DFT results

ScGa2AlN4 in Cm
functional: DFT (LDA)
remark: doubtful
electron effective mass: 0.43 m₀

Sn2ScTaO6 in Fm-3m
functional: WC
electron effective mass: 0.24 m₀

K2SeBr6 (potassium hexabromoselenate) in Fm-3m, biaxially strained by +1% in the (001) plane
functional: DFT-PBEsol
electron effective mass: 0.31 m₀

BaZnAsF in P4/nmm, on the lattice of BaZnPF
functional: LAK
electron effective mass: 0.24 m₀

ScInH2F2 in R3m
functional: vdW-DF-cx
electron effective mass: 0.30 m₀

YScGaN3 in P3m1
functional: RPBE
electron effective mass: 0.38 m₀

SrCaO2 in P-6m2, -1% uniaxial strain along [1-100]
functional: PBE+D3
remark: doubtful
electron effective mass: 0.72 m₀

TiGeSi2O8 in P3m1
functional: DFT-PBEsol
electron effective mass: 4.17 m₀

In6WO12 in R-3, +1.5% biaxial strain in the (0001) plane
functional: DFT-PBEsol
electron effective mass: 0.24 m₀

KLiO8I2 in R-3m, at 7.5 GPa
functional: GLLB-SC
electron effective mass: 0.52 m₀

Cu3TeS3Cl in R3m
functional: DFT (LDA)
electron effective mass: 0.34 m₀

Sr3SnZr2O9 in Cmmm, at 12 GPa
functional: revTPSS
electron effective mass: 0.82 m₀

h-boron nitride, biaxially strained by -2% in the (0001) plane
functional: non-SCC DFTB+LJ (tight binding)
electron effective mass: 0.53 m₀

GaVO4 in Cmmm
functional: DFT-PBE
electron effective mass: 0.72 m₀

MgAl2ZrO6 in R32
functional: SCAN
electron effective mass: 0.74 m₀

SnPt2S2Te3Se, 2D sheet, ε = +2.4% along the shortest lattice translation, zero transverse strain
functional: vdW-DF-cx
remark: doubtful
electron effective mass: 4.04 m₀

Ba3ZrTi2O9 in Amm2, (001) in-plane biaxial strain of +2%, no out-of-plane cell relaxation
functional: DFT-PBEsol
electron effective mass: 1.10 m₀

BaSrTiSnO6 in Pmmm, biaxially strained by +1.2% in the (100) plane
functional: DFT (LDA)
electron effective mass: 0.40 m₀

SrMgOS in R3m
functional: DFT-PBE
electron effective mass: 0.30 m₀

Ga8Te3Se3S2 in P3m1
functional: r2SCAN+D4
electron effective mass: 0.16 m₀

Hf2TiGeO8 in P2
functional: DFT-PBEsol
remark: doubtful
electron effective mass: 1.14 m₀

Ba2SnTiO6 in P4/mmm, strained +4.5% in shear between [100] and [001]
functional: optB88-vdW
electron effective mass: 0.37 m₀

Ge3Si3N8 in Imm2
functional: PBE+D3
electron effective mass: 0.36 m₀

Ba4PbZr5O15 in Cmmm
functional: DFT-PBE
electron effective mass: 0.55 m₀

ScNbO4 (scandium niobate) in I-4m2
functional: DFT-PBEsol
remark: doubtful
electron effective mass: 0.46 m₀

ScYAl2O6 in P-3m1, -3% biaxial strain in the (0001) plane
functional: GLLB-SC
electron effective mass: 0.47 m₀

Mg2TiGeS6 in R3
functional: DFT-PBE
remark: doubtful: the gap is so narrow that the bands may be inverted
electron effective mass: 0.31 m₀

Ga5AlN6 in R3, biaxially strained by -0.8% in the (0001) plane
functional: DFT-PBEsol
electron effective mass: 0.20 m₀

Si2GeO6 in C222
functional: DFT (LDA)
electron effective mass: 0.54 m₀

SnGeSiCO8 in Imm2
functional: RPBE
electron effective mass: 0.39 m₀

Zn2Sn3O8 in C2/m, at 3 GPa
functional: DFT-PBEsol
electron effective mass: 0.23 m₀

YSc3In2N6 in Cm
functional: WC
remark: doubtful
electron effective mass: 0.35 m₀